Simulation summary

Crystal & System & Theory & Remark & Result \\
\hline
a Ge dangling bond (backed by two Ge and one O) with Sb in place of the Ge near the interface of HfO2 on Ge(001) & 0.3 Å into the Ge from interface 2, the lower (001) face of Ge against HfO2 & DFT-r2SCAN & one site in one model; not checked against measurements & passivation reaction energy (negative if exothermic) exchanging atoms with rhombohedral Sb and Ge (Fermi level at mid-gap of Ge) -0.37 eV \\
antimony-doped GeO$_{2}$ in the rutile (P42/mnm) structure (Sb on 2.08% of Ge sites, 7.5×10²⁰ Sb atoms per cm³) & neutral dopants on a regular lattice, r2SCAN cell of the dopant-free crystal, SOC off & TASK on r2SCAN geometries & the same calculation in HSE06 missed its lab check & increase in the optical gap ΔE$_{g}$,opt (undoped host, rigid bands, equal electron density) 0.992 eV; optical mass m$_{opt}$ of the unperturbed host bands filled to the same electron concentration 0.427 m0; rigid-band unscreened plasma energy of the pristine host at equal electron density 1.55 eV \\